Simulation summary

second intermediate in the aqueous cleavage of the Si-O bond of Si(OSiH3)(OH)2-OSiH3 (a cluster model of SiO2) by HF with H3O⁺, 3 further explicit waters, etchant at 1 mol/L, its parts already together, associative path; at this point: adduct
functional: ωB97M-V/SMD//B3LYP-D4
Wiberg bond order between the central Si and the leaving O: 0.67
partial charge on the central Si from IAO population analysis: 1.92 e
IAO charge on the leaving O: -1.01 e
Si-F Wiberg bond order (new bond): 0.49

first intermediate in the aqueous cleavage of the Si-O bond of Si((CH2)3NH2)(OH)2-OSiH3 (a cluster model of a low-k film or a silane's monolayer) by water, 3 further explicit waters, in pure water, associative path; at this point: adduct
functional: ωB97M-V/SMD//B3LYP-D4
Wiberg bond order between the central Si and the leaving O: 0.59
partial charge on the central Si from IAO population analysis: 1.76 e
IAO charge on the leaving O: -1.04 e

second transition state of Si-O bond rupture in the wet etching of SiO2 by aqueous OH⁻ (cluster model Si(OH)3-OSi(OH)F2), 3 further explicit waters, etchant at 1 mol/L, associative path; at this point: Si-O breaks
functional: ωB97M-V/SMD//B3LYP-D4
Wiberg bond order between the central Si and the leaving O: 0.23
partial charge on the central Si from IAO population analysis: 1.90 e
IAO charge on the leaving O: -1.06 e

the third transition state in the aqueous cleavage of the Si-O bond of SiF3-OSiF3 (a cluster model of SiO2) by water, 3 further explicit waters, in pure water, associative path; at this point: Si-O breaks and H transfer
functional: ωB97M-V/SMD//B3LYP-D4
Wiberg bond order between the central Si and the leaving O: 0.22
partial charge on the central Si from IAO population analysis: 2.06 e
IAO charge on the leaving O: -0.96 e

the second transition state in the aqueous cleavage of the Si-O bond of Si(OH)2F-OSi(OH)3 (a cluster model of SiO2) by water (helped by acetic acid), 3 further explicit waters, etchant at 1 mol/L, associative path; at this point: 2 H transfers
functional: ωB97M-V/SMD//B3LYP-D4
Wiberg bond order between the central Si and the leaving O: 0.45
partial charge on the central Si from IAO population analysis: 1.92 e
IAO charge on the leaving O: -0.96 e

first transition state in the aqueous cleavage of the Si-O bond of Si(OH)3-OGa(OH)2(H2O) (a cluster model of a silicate of Ga) by HF with H3O⁺, 3 further explicit waters, etchant at 1 mol/L, its parts already together, associative path; at this point: Si-F forms and H transfer
functional: ωB97M-V/SMD//B3LYP-D4
Wiberg bond order between the central Si and the leaving O: 0.76
partial charge on the central Si from IAO population analysis: 1.90 e
IAO charge on the leaving O: -1.00 e
Wiberg bond order (WBO) of the forming silicon–fluorine bond: 0.23

third intermediate in the aqueous cleavage of the Si-O bond of Si(OH)2-O in the ring Si(OH)2O(Si(OH)2O)3 (a cluster model of SiO2) by HF with H3O⁺, 3 further explicit waters, etchant at 1 mol/L, its parts already together, associative path; at this point: adduct
functional: ωB97M-V/SMD//B3LYP-D4
Wiberg bond order between the central Si and the leaving O: 0.34
partial charge on the central Si from IAO population analysis: 1.94 e
IAO charge on the leaving O: -0.85 e
Si-F Wiberg bond order (new bond): 0.51

second transition state in the aqueous cleavage of the Si-O bond of Si(OSiH3)(OH)2-OSiH3 (a cluster model of SiO2) by water (helped by acetic acid), 3 further explicit waters, etchant at 1 mol/L, associative path; at this point: H transfer
functional: ωB97M-V/SMD//B3LYP-D4
Wiberg bond order between the central Si and the leaving O: 0.59
partial charge on the central Si from IAO population analysis: 1.86 e
IAO charge on the leaving O: -1.04 e